Simulation summary

At the r2SCAN+rVV10 level, ZnS(110) [F-43m] with a Si₃Ge(112) [P-4m2] [diamond structure (110)] overlayer shows a dipole at the interface of 0.32 eV.
According to r2SCAN + SOC, AuBaSb [P6₃/mmc] (remark: The undoped crystal's own electrons and holes change the coefficient by 10 μV/K or more up to 10²⁰ per cm³ at 300 K, up to 10²⁰ at 600 K and up to 10²⁰ at 900 K, and the second set's often at heavier doping and lower temperature too. Those values, of which some even have their sign reversed, hang on the overlap, and on giving electrons and holes the same relaxation time. r2SCAN can close a real gap) has a Seebeck coefficient S (undoped, DOS scattering, 300 K) of -6 uV/K, a Seebeck coefficient S (undoped, DOS scattering, 600 K) of -2 uV/K and a Seebeck coefficient S (undoped, DOS scattering, 900 K) of 4 uV/K.
At the DFT (r2SCAN) level, Cu2MgSiSe2S2 [C2] shows a Cu rms displacement from equilibrium along a, ⟨u_a²⟩^(1/2), at 298 K of 0.126 Å, a root mean square displacement (RMSD) of Cu along the crystallographic b axis at 298 K of 0.127 Å, a Cu c-axis RMS displacement at 298 K of 0.127 Å, a Mg rms displacement from equilibrium along a, ⟨u_a²⟩^(1/2), at 298 K of 0.130 Å, a root mean square displacement (RMSD) of Mg along the crystallographic b axis at 298 K of 0.110 Å and a Mg c-axis RMS displacement at 298 K of 0.110 Å.
According to PBE0, C15 TaV2 [Fd-3m] has an E_f of -0.17 eV atom⁻¹.
According to DFT (r2SCAN), a LuB₂/AlGaN₂(0001) Schottky contact has an interfacial energy of -0.49 J/m^2.
At the HSE06 + SOC level, p-type carriers in InMg₂N₄Sb [Pmn2₁] shows a 900 K Seebeck coefficient when doped to 1e+18 carriers per cubic centimeter of 785 uV/K, a 900 K Seebeck coefficient when doped to 1e+19 carriers per cubic centimeter of 587 uV/K, a 900 K Seebeck coefficient when doped to 1e+20 carriers per cubic centimeter of 391 uV/K and a 900 K Seebeck coefficient when doped to 1e+21 carriers per cubic centimeter of 207 uV/K.
At the r2SCAN with HSE06 band edges level, Al on Nb's site in Sr2AlNbO6 [Fm-3m] (in the growth that favours it most) shows a formation energy (E_F = E_g/2) of -0.21 eV.
At the r2SCAN + SOC level, CrNi9Ga2 [P4/mmm] shows a Cr orbital magnetic moment (spin quantization axis along c) of 0.002 μB and a m_orb(Cr) for M ∥ a of 0.002 μB.
According to DFT (r2SCAN), Sr2MgMoO6 [I4/m] (at 300 K) has a phonon frequency below which 50% of the heat is carried for a grain size of 100 nm of 163 cm-1 and a phonon frequency below which 90% of the heat is carried for a grain size of 100 nm of 397 cm-1.
According to hybrid DFT (HSE06), Wᵢ in Si has a trap level E_t − E_v (+/0) of 0.42 eV and a trap depth E_c − E_t (+/0) of 0.73 eV. Measurements on Si (Fd-3m) find a defect level above the valence band of 0.4 eV (for W, donor, probably interstitial) and a defect level above the valence band of 0.4 eV (for W, donor, interstitial W, DLTS).
At the r2SCAN+U level, Co₃O₁₂Pd₄Sr [Im-3] shows a formation energy relative to the convex hull of 77 meV/atom.
At the DFT (r2SCAN) level, AlIr₂Sc [P4/mmm] shows a magnitude of the Ir quadrupole coupling constant of 115 MHz and a max. NQR freq. (Ir) of 57.6 MHz.